Calculated properties

Within transition-state theory on rev-vdW-DF2//r2SCAN+rVV10, the reaction [C5H7O2]* + Ru(EtCp)2 → EtCp* + [C5H7O2]Ru(EtCp)* (Ru(EtCp)2 = bis(ethylcyclopentadienyl)ruthenium) at a full inhibitor layer of acetylacetone (enol) (bound by Hacac + OH* → C5H7O2* + H2O; 3.3 per nm²), less one molecule per cell, on amorphous HfO2 with 6.7×10¹⁴ OH/cm² (10 Pa gas pressure, 1.19 nm² cell) (remark: not checked against measurements; crowded by its periodic images; from a constrained structure, not a true saddle; one patch of a glass that a learned potential made; with estimated vibrations) is found to have a log10 k_fwd (k_fwd in s⁻¹, adsorbed reactant) at 250 °C of -35.7.

Within scalar-relativistic r2SCAN, a pair of neutral Ti and Ge atoms in vacuum (unrestricted formalism, lowest electronic state obtained) (remark: spin-contaminated, so the true ground state's may differ) is found to have a number of spin-up minus spin-down electrons with the atoms 0.25 Å apart of 0.00.